Computed values

compound, space group, method, remark, excess enthalpy over a mechanical mixture of Cmmm V5Pd and Cmmm Ta5Pd [meV/atom]
Ta3V2Pd, Cmmm, SCAN, doubtful: it includes the strain energy of another functional's geometry, 3.548